Crystal	Space group	Theory	Result
Ca3LaTe4 (calcium lanthanum telluride)	Cmmm, no. 65	r²SCAN+rVV10	elastic constant C44 18.5 GPa; elastic constant C55 49.6 GPa; elastic constant C66 18.6 GPa
VCr2Si6 (vanadium chromium silicide)	C222, no. 21	r2SCAN meta-GGA	elastic constant C44 163 GPa; elastic constant C55 166 GPa; elastic constant C66 178 GPa
CeAgP4O12	P21/c, no. 14	r²SCAN+U	elastic constant C46 -1.7 GPa
Cu2Se	C2/m	r²SCAN+rVV10	elastic constant C44 8.3 GPa; elastic constant C55 11.8 GPa; elastic constant C66 43.4 GPa; elastic constant C15 13.1 GPa; elastic constant C25 -8.3 GPa; elastic constant C35 0.4 GPa
intermetallic Sc4MgZn3	P4/mmm, no. 123	r2SCAN meta-GGA	elastic constant C11 110 GPa; elastic constant C12 49.4 GPa; elastic constant C13 56.6 GPa; elastic constant C33 83.2 GPa; elastic constant C44 70.2 GPa; elastic constant C66 54.7 GPa
C4H12F2Ga2N2O8P2	P-1, no. 2	r²SCAN+rVV10	elastic constant C11 69.6 GPa; elastic constant C12 18.4 GPa; elastic constant C13 35.2 GPa; elastic constant C22 125 GPa; elastic constant C23 24.0 GPa; elastic constant C33 71.5 GPa
Ca2Pt7CuP3	I-4m2	r2SCAN meta-GGA	elastic constant C11 239 GPa; elastic constant C12 120 GPa; elastic constant C13 133 GPa; elastic constant C33 244 GPa; elastic constant C44 54.5 GPa; elastic constant C66 49.7 GPa
InTeS	P21/c, no. 14	r²SCAN+rVV10	elastic constant C44 39.0 GPa; elastic constant C55 20.1 GPa; elastic constant C66 6.8 GPa; elastic constant C15 7.8 GPa; elastic constant C25 3.2 GPa; elastic constant C35 -0.4 GPa
intermetallic HfPdPt6	P4/mmm, no. 123	r2SCAN meta-GGA	elastic constant C11 382 GPa; elastic constant C12 155 GPa; elastic constant C13 206 GPa; elastic constant C33 338 GPa; elastic constant C44 107 GPa; elastic constant C66 64.5 GPa
RuBi4Br2 (ruthenium bismuth bromide)	C2/m, no. 12	r²SCAN+rVV10	elastic constant C44 1.7 GPa; elastic constant C55 1.7 GPa; elastic constant C66 1.7 GPa; elastic constant C15 3.2 GPa; elastic constant C25 0.4 GPa; elastic constant C35 -2.7 GPa
C13H13FN2OS	P-1, no. 2	r²SCAN+rVV10	elastic constant C44 7.0 GPa; elastic constant C55 3.3 GPa; elastic constant C66 5.2 GPa; elastic constant C14 0.0 GPa; elastic constant C15 0.1 GPa; elastic constant C16 1.4 GPa
intermetallic Sr4LaIn5	P4/mmm, no. 123	r2SCAN meta-GGA	elastic constant C11 47.7 GPa; elastic constant C12 27.3 GPa; elastic constant C13 26.7 GPa; elastic constant C33 47.6 GPa; elastic constant C44 32.3 GPa; elastic constant C66 34.0 GPa
intermetallic MnFeGa	Pnma, no. 62	r2SCAN meta-GGA	elastic constant C44 57.5 GPa; elastic constant C55 44.0 GPa; elastic constant C66 106 GPa
CuPSe3	P42/mnm, no. 136	r2SCAN meta-GGA	elastic constant C11 30.1 GPa; elastic constant C12 14.7 GPa; elastic constant C13 23.1 GPa; elastic constant C33 69.6 GPa; elastic constant C44 11.5 GPa; elastic constant C66 17.9 GPa
intermetallic BaCaMg2In2	P-3m1, no. 164	r2SCAN meta-GGA	elastic constant C11 81.0 GPa; elastic constant C12 19.0 GPa; elastic constant C13 11.2 GPa; elastic constant C33 52.7 GPa; elastic constant C44 17.4 GPa; elastic constant C14 1.5 GPa
LaSnF7 (lanthanum tin fluoride)	P21/c, no. 14	r2SCAN meta-GGA	elastic constant C11 79.3 GPa; elastic constant C12 21.3 GPa; elastic constant C13 34.7 GPa; elastic constant C22 44.5 GPa; elastic constant C23 30.2 GPa; elastic constant C33 74.2 GPa
C7H5ClN2O2	P-1, no. 2	r²SCAN+rVV10	elastic constant C24 0.6 GPa; elastic constant C25 -3.1 GPa; elastic constant C26 -2.0 GPa; elastic constant C34 4.8 GPa; elastic constant C35 7.0 GPa; elastic constant C36 2.2 GPa
Ba3AsS	P21/m, no. 11	r²SCAN+rVV10	elastic constant C11 49.9 GPa; elastic constant C12 24.8 GPa; elastic constant C13 17.5 GPa; elastic constant C22 64.5 GPa; elastic constant C23 12.8 GPa; elastic constant C33 52.8 GPa
Ca2Bi2O5	P-1	r2SCAN meta-GGA	elastic constant C45 0.6 GPa; elastic constant C46 1.4 GPa; elastic constant C56 3.8 GPa
ZnCrN2 (zinc chromium nitride)	I-42d, no. 122	r2SCAN meta-GGA	elastic constant C11 246 GPa; elastic constant C12 145 GPa; elastic constant C13 155 GPa; elastic constant C33 260 GPa; elastic constant C44 103 GPa; elastic constant C66 91.7 GPa
Ca7Rh20B14	Fmmm	r2SCAN meta-GGA	elastic constant C44 95.0 GPa; elastic constant C55 95.4 GPa; elastic constant C66 96.8 GPa
CaCrF5 (calcium chromium fluoride)	C2/c, no. 15	r²SCAN+U	elastic constant C44 38.7 GPa; elastic constant C55 64.1 GPa; elastic constant C66 18.9 GPa; elastic constant C15 61.7 GPa; elastic constant C25 -19.3 GPa; elastic constant C35 -27.3 GPa
intermetallic Ca2Ag7Al3	P2/m, no. 10	r2SCAN meta-GGA	elastic constant C11 114 GPa; elastic constant C12 57.1 GPa; elastic constant C13 49.9 GPa; elastic constant C22 155 GPa; elastic constant C23 54.8 GPa; elastic constant C33 120 GPa
Ti6CrSb2 (titanium chromium antimonide)	P-62m, no. 189	r2SCAN meta-GGA	elastic constant C11 191 GPa; elastic constant C12 103 GPa; elastic constant C13 73.0 GPa; elastic constant C33 133 GPa; elastic constant C44 80.1 GPa
Ba2ZnGe3 (barium zinc germanide)	P63/mmc, no. 194	r2SCAN meta-GGA	elastic constant C11 87.1 GPa; elastic constant C12 29.0 GPa; elastic constant C13 29.1 GPa; elastic constant C33 74.8 GPa; elastic constant C44 36.0 GPa
TlSn2(PO4)3	R-3c	r2SCAN meta-GGA	elastic constant C11 180 GPa; elastic constant C12 84.8 GPa; elastic constant C13 111 GPa; elastic constant C33 218 GPa; elastic constant C44 71.1 GPa; elastic constant C14 -12.7 GPa
ScZrFe2Si2C	Cm, no. 8	r2SCAN meta-GGA	elastic constant C11 262 GPa; elastic constant C12 77.6 GPa; elastic constant C13 16.8 GPa; elastic constant C22 290 GPa; elastic constant C23 121 GPa; elastic constant C33 222 GPa
Li2RuF6 (lithium ruthenium fluoride)	P42/mnm, no. 136	r2SCAN meta-GGA	elastic constant C11 83.7 GPa; elastic constant C12 50.1 GPa; elastic constant C13 34.1 GPa; elastic constant C33 103 GPa; elastic constant C44 34.2 GPa; elastic constant C66 43.9 GPa
BaCaAgAu	Amm2	r2SCAN meta-GGA	elastic constant C44 16.0 GPa; elastic constant C55 17.3 GPa; elastic constant C66 18.2 GPa
La3Cu2Si3	Cmcm	r2SCAN meta-GGA	elastic constant C11 118 GPa; elastic constant C12 59.3 GPa; elastic constant C13 49.0 GPa; elastic constant C22 126 GPa; elastic constant C23 41.7 GPa; elastic constant C33 125 GPa
RhTe	P21/c	r2SCAN meta-GGA	elastic constant C44 70.2 GPa; elastic constant C55 58.2 GPa; elastic constant C66 55.6 GPa; elastic constant C15 29.1 GPa; elastic constant C25 4.8 GPa; elastic constant C35 15.6 GPa
intermetallic CaAgIn	Imm2, no. 44	r2SCAN meta-GGA	elastic constant C44 20.3 GPa; elastic constant C55 22.4 GPa; elastic constant C66 17.4 GPa